[r2SCAN] Zr3GeO8 in I-42m: E_f = -3.3 eV/atom
[r2SCAN] rhombohedral Gd5Lu3O12 in R-3: calculated energy gap = 3.9 eV
[r2SCAN] trigonal Be2TiN2 in P-3m1, no spin: calculated energy gap = 0.0 eV
[r2SCAN] tetragonal RhPd3In3Ga(201) in P4/nmm: work function φ = 4.5 eV
[r2SCAN] hexagonal CsMo3As3 in P63/m (remark: the magnetic order is undecided): magnetic moment = 0.1 μB/atom
[r2SCAN] AlB2-type LuB2 in P6/mmm: magnetic moment = 0.0 μB/atom
[r2SCAN] trigonal Hf4Pb2C3 in P-3m1: magnetic moment = 0.0 μB/atom
[DD-RSH-CAM with spin-orbit coupling] tetragonal Li2Al2GeTe6 in I-42d: calculated lowest direct band-to-band transition energy minus band gap in DD-RSH-CAM = 0.00 eV
[HSE06] Li2MgO2 in Pmma: E_f = -2.2 eV/atom
[HSE06] monoclinic KC3ON4H in C2/c: calculated minimum direct band gap = 3.91 eV
[r2SCAN+rVV10] orthorhombic ordered In0.25Al0.75Sb in Pmn21: average volume per atom = 30 Å³ per atom
[r2SCAN] Mn3Co7Si2 in Immm: average volume per atom = 11 Å³ per atom
[r2SCAN+U ΔSCF, scaled to measurement] rhombohedral LaYO2F2 in R3m: estimated energy of the first Ce³⁺ 4f–5d absorption band = 3.46 eV
[HSE06] tetragonal BaSrInTaO6 in I-4: calculated minimum direct band gap = 5.90 eV
[r2SCAN, with faces that a learned potential relaxed and DFT didn't] Nb2Mo4GaSb in Pmmm: 5 nm particle formation energy from slabs optimized with a machine learning potential rather than DFT = 0.169 eV/atom
[r2SCAN+rVV10] rhombohedral InGa3S5(11-20) in R32: surface energy σ = 0.3 J/m2
[r2SCAN] NaLa4Rh6Ga6 in Im-3m, (110) surface: surface energy σ = 1.2 J/m2
[r2SCAN] NaBaAlWO6 in F-43m: modulus of elasticity in shear = 109 GPa, Young's modulus E = 273 GPa
[r2SCAN] tetragonal ordered Hg0.625Zn0.375S in I-4m2: hydrogenic donor ionization energy E_D = 4.2 meV, effective Bohr radius of a hydrogenic donor = 101.2 angstrom, total (electronic + ionic) dielectric constant ε_0 for screening of a point charge = 17.0
[r2SCANh] triclinic PdGe11O24 in P1: calculated SOC-corrected band gap = 3.30 eV, crystallographic density D_x = 6.51 g/cm^3, energy relative to the most stable decomposition products = 42 meV/atom
[r2SCAN] NH4CdCl3-type strontium hafnium selenide: average volume per atom = 26 Å³ per atom
[r2SCAN] tetragonal SiPoO4 in I41/amd: bulk modulus B = 179 GPa
[r2SCANh] Ba20AgW6ReO42 in R-3: calculated minimum direct band gap = 2.66 eV, calculated SOC-corrected band gap = 2.51 eV, crystallographic density D_x = 7.05 g/cm^3, energy relative to the most stable decomposition products = 16 meV/atom
[HSE06] HfAuAl in F-43m: calculated minimum direct band gap = 1.13 eV, calculated SOC-corrected band gap = 0.87 eV